Calculated properties

Task: estimate the HSE06-D3(BJ)//r²SCAN+rVV10 result for the reaction MoO2Cl2 → MoO2Cl* + Cl* at a full inhibitor layer of acetylacetone (enol) (bound by Hacac + OH* → C5H7O2* + H2O; 3.3 per nm²), less one molecule per cell, on amorphous HfO2 film surface with an areal OH density of 6.7/nm² (cell footprint 1.19 nm²) (remark: not checked against measurements; one patch of a glass that a learned potential made; the inhibitors move aside, over an unknown barrier; the top may be a constrained point on the way into the layer; the top of the way in, as none of the reaction's own was located).
Answer: transition-state energy referenced to the reactants at infinite separation -0.38 eV and change in transition-state energy due to the inhibitor (inhibited − uninhibited, most favorable site on each) 1.46 eV

Task: estimate the transition-state theory on rev-vdW-DF2//r²SCAN+rVV10 result for the reaction WCl4* + H2 → WHCl3* + HCl on non-crystalline SiO2 with 4.1 OH nm⁻², on which O-H* + WCl5 → O-WCl4* + HCl has taken place (surface cell area 1.45 nm², p = 10 Pa) (remark: not checked against measurements; one patch of a glass that a learned potential made; the precursor's own reaction is doubtful; the saddle may be that of another motion; the slab has a lower form).
Answer: lg(r_net / s⁻¹) per site, competing pathways excluded, T = 150 °C -9.3, lg(r_net / s⁻¹) per site, competing pathways excluded, T = 250 °C -6.5, lg(r_net / s⁻¹) per site, competing pathways excluded, T = 350 °C -4.6 and lg(r_net / s⁻¹) per site, competing pathways excluded, T = 450 °C -3.3

Task: estimate the r²SCAN+rVV10 result for tricarbonyl(cycloheptatriene)molybdenum adsorbed on a full inhibitor layer of aniline (bound by aniline → C6H6N* + ½ H2; 2.7 per nm²), less one molecule per cell, on pristine W(110) (cell footprint 1.48 nm²).
Answer: d_min(C_molecule–W_surface) 2.23 angstrom, h(Mo) of the precursor above the uppermost heavy atom of the unperturbed layer 2.1 angstrom and net Bader charge of the adsorbed molecule -1.11 e

Q: What does transition-state theory on rev-vdW-DF2//r²SCAN+rVV10 give for the reaction [C4H9S]* + Ta(NtBu)(NMe2)3 → NMe2* + [C4H9S]Ta(NtBu)(NMe2)2 (Ta(NtBu)(NMe2)3 = (tert-butylimido)tris(dimethylamido)tantalum) at a full inhibitor layer of butanethiol (bound by BuSH → C4H9S* + ½ H2; 5.7 per nm²) on pristine Ru(0001) (surface cell area 1.57 nm², p = 10 Pa) (remark: not checked against measurements; a surface atom is drawn up, over an unknown barrier; from a constrained structure, not a true saddle; the final products' energy is unknown; with estimated vibrations)?
A: The lg(r_net / s⁻¹) per site, competing pathways excluded, T = 150 °C is -108.7, the lg(r_net / s⁻¹) per site, competing pathways excluded, T = 250 °C is -89.2 and the lg(r_net / s⁻¹) per site, competing pathways excluded, T = 350 °C is -75.9.

Q: What does rev-vdW-DF2//r²SCAN+rVV10 give for the reaction [C7H8N]* + Ru(tmm)(CO)3 → [C7H8N]Ru(tmm)(CO)2* + CO (Ru(tmm)(CO)3 = tricarbonyl(trimethylenemethane)ruthenium) at a full inhibitor layer of p-toluidine (bound by toluidine → C7H8N* + ½ H2; 5.6 per nm²), less one molecule per cell, on TiN(100) (clean surface) (cell footprint 1.78 nm²) (remark: not checked against measurements; from a constrained structure, not a true saddle)?
A: The transition-state energy referenced to the reactants at infinite separation is 8.92 eV.

Q: What does rev-vdW-DF2//r²SCAN+rVV10 give for the reaction Ru(acac)2(CO)2 → C12H13O6Ru* + H* (by C-H scission; Ru(acac)2(CO)2 = bis(acetylacetonato)dicarbonylruthenium) on bare Cu(111) (1.48 nm² cell) (remark: not checked against measurements)?
A: The reaction energy from the separated reactants to the adsorbed products, with the surface annealed is -0.30 eV.